Calculated properties

c-BN, Be-for-B substitution neighboring a vacancy on the B sublattice; HSE06 (remark: Be_B–v_B(-3) may not be converged; Be_B–v_B(-4) may not be converged; Be_B–v_B can rearrange into a lower defect); transition level above valence band (-3/-4) 4.75 eV; transition level below conduction band (-3/-4) 1.05 eV
InSb-I, Te-for-Sb substitution; HSE06 (remark: further charges may be stable); transition level above valence band (+1/0) 0.36 eV; transition level below conduction band (+1/0) 0.00 eV [lab value: InSb (F-43m): defect level below the conduction band = 0.6 meV (for Te, donor, Sb site), defect level below the conduction band = 0.6 meV (for Te, donor)]